DFT results

## YBS$_{3}$ [C2/m], (001) biaxial strain, ε = +0.75%
r2SCAN+D3(BJ)-ATM results
mean atomic volume: 18.1 Å³/atom

## NbW$_{3}$ [Pmm2]
HSE06 results
frequency of the lowest Γ-point optical mode (negative values denote imaginary frequencies): 97.67 cm-1

## GaCo$_{2}$Sr$_{2}$Ge [P4mm]
HSE06 results
remark: doubtful: a missing or small moment may come from starting with too little spin, or none
average DOS within approximately ±0.2 eV of the Fermi level: 0.549 states/eV per atom
VRH shear modulus G: 25.54 GPa
E$_{VRH}$: 59.45 GPa
elastic stiffness coefficient c$_{11}$: 127.0 GPa
elastic stiffness coefficient c$_{12}$: 8.02 GPa
elastic stiffness coefficient c$_{13}$: 14.53 GPa

## PbSn$_{2}$Pt$_{3}$ [R32]
r2SCAN+SOC results
calculated E$_{g}$: 0.00 eV